We ran vdW-DF2 on MeSH adsorbed on W(110), with half a layer of O in threefold hollows (2×1) (non-dissociative adsorption, θ = 0.88 nm⁻²) (remark: at best metastable, as a reacted form is lower in r2SCAN+rVV10) and found that its length of the shortest adsorbate-to-surface S-W bond is 2.75 angstrom.